{"formula": "BNH2", "sg": "Pmn21", "xc": "r²SCAN+rVV10", "total magnetic moment per atom [μB/atom]": 0.00}
{"formula": "Tl2PtBr4", "sg": "Cmmm", "xc": "rev-vdW-DF2", "E_f [eV/atom]": -0.52}
{"formula": "HgH2PO4", "sg": "P21/c", "xc": "HSE06+D3", "atomic volume [Å^3/atom]": 12.8}
{"formula": "NiSnTe", "sg": "F-43m", "case": "wavelength: 633, thickness: 10", "xc": "GGA-PBEsol", "C*ab": 2, "solar absorptance αs (flat surface) [%]": 36, "luminous transmittance in daylight (10 nm film) [%]": 14, "width of the spectral range with hyperbolic behavior [eV]": 0.00, "absolute reflectance anisotropy between polarizations at 633 nm [points]": 0, "spectrally averaged (400–700 nm) volume-normalised absorption of a small nanosphere in water [μm² per μm³]": 10.5}
{"formula": "Rb2TeO4 (rubidium tellurate)", "sg": "Fd-3m", "xc": "r²SCAN", "E_f [eV/atom]": -1.46}
{"formula": "NaPSe2", "sg": "Pm", "xc": "r²SCAN", "conduction-band effective mass [m_e]": 0.16}
{"formula": "Sm4O4S3", "sg": "Amm2", "xc": "r²SCAN", "εs": 15.9}
{"formula": "Ge2Sb2Se5", "sg": "P-3m1", "xc": "optB86b-vdW", "D_calc [g/cc]": 5.64, "Fermi-level density of states [per eV per atom]": 0.012}
{"formula": "Li2BaW2O8", "sg": "P-3", "xc": "r²SCAN", "total magnetic moment per atom [μB/atom]": 0.00}
{"formula": "SrHf3S6", "sg": "C2/m", "case": "wavelength: 633, thickness: 10", "xc": "PBEsol, for the best-conducting or the mean polarisation", "lowest plasmon energy (best-conducting or mean polarization) [eV]": 1.55}
{"formula": "HgZn2S3", "sg": "Imm2", "xc": "r²SCAN", "electronic contribution to the dielectric constant": 6.38}
{"formula": "KPb3SbTe5", "sg": "R3m", "xc": "r²SCAN+rVV10", "remark": "without LO-TO splitting", "top zone-centre optical mode [cm⁻¹]": 154}